First-principles data

formula	symmetry	method	average nearest-neighbor distance around Ba (CN = 9) [Å]
BaSr3V2O8	Amm2	r²SCAN	2.716